amorphous oxide of In and Zn in the atomic ratio 1:2, O atom (bonded to 1 In and 3 Zn at 1.93 to 2.21 Å), quenched, defect-free, sample ID 7 by HSE06 on r2SCAN geometries (remark: such values missed their lab check; a learned potential made the glass) -> C_Q (e²qQ/h) of ¹⁷O -1.47 MHz
amorphous In-Ga-Zn oxide (In:Ga:Zn = 3:1:1), O atom (bonded to 3 In and 1 Ga at 1.93 to 2.30 Å), defect-free, quenched sample 5 by r²SCAN (remark: such values missed their lab check; a learned potential made the glass) -> C_Q (e²qQ/h) of ¹⁷O 1.74 MHz, EFG tensor asymmetry 0.78
amorphous In2O3, O atom (bonded to 4 In at 2.14 to 2.24 Å), defect-free, quenched sample 7 by HSE06 on r2SCAN geometries (remark: such values missed their lab check; a learned potential made the glass; the sign means little, as η is near 1) -> C_Q (e²qQ/h) of ¹⁷O -1.74 MHz
amorphous oxide of In and Ga in the atomic ratio 1:5, O atom (bonded to 3 Ga; 2.52 Å from the defect) at an O vacancy with one H 3.0 Å away (charge -1; as H on metal; the missing O was bonded to 3 Ga; the metals nearest to the vacant site are Ga at 1.4 Å, Ga at 1.7 Å, Ga at 2.2 Å, Ga at 3.5 Å and Ga at 3.5 Å) by LAK on r2SCAN geometries (remark: such values missed their lab check; a learned potential made the glass; metals trap two of the electrons, and in HSE06 such forms are almost never as stable as charge +1; includes a lasting rearrangement of the glass) -> C_Q (e²qQ/h) of ¹⁷O 4.12 MHz
a-In–Ga–Zn–O with cation ratio In:Ga:Zn = 10:1:1, O atom (bonded to 3 In at 2.10 to 2.14 Å), quenched, defect-free, sample ID 7 by HSE06 on r2SCAN geometries (remark: such values missed their lab check; a learned potential made the glass) -> C_Q (e²qQ/h) of ¹⁷O 2.92 MHz
amorphous oxide of In and Zn in the atomic ratio 2:1, O atom (bonded to 3 In and 1 Zn; 2.77 Å from the defect) at an O vacancy (charge +2; the missing O was bonded to 4 In; nearest metals In at 2.4 Å, In at 2.5 Å, In at 2.5 Å, In at 2.7 Å and Zn at 3.5 Å) by HSE06 on r2SCAN geometries (remark: such values missed their lab check; a learned potential made the glass) -> C_Q (e²qQ/h) of ¹⁷O -3.39 MHz
amorphous Ga-Zn oxide (Ga:Zn = 2:1), O atom (bonded to 2 Ga and 1 Zn; 3.47 Å from the defect) at interstitial H (charge +1; as a hydroxyl; nearest metals Ga at 2.4 Å, Zn at 2.4 Å, Ga at 2.6 Å, Ga at 3.1 Å and Ga at 3.3 Å) by LAK on r2SCAN geometries (remark: such values missed their lab check; a learned potential made the glass) -> C_Q (e²qQ/h) of ¹⁷O 4.56 MHz
amorphous oxide of In and Zn in the atomic ratio 1:3, O atom (bonded to 1 In and 3 Zn at 1.96 to 2.14 Å), quenched, defect-free, sample ID 6 by HSE06 on r2SCAN geometries (remark: such values missed their lab check; a learned potential made the glass) -> C_Q (e²qQ/h) of ¹⁷O -3.06 MHz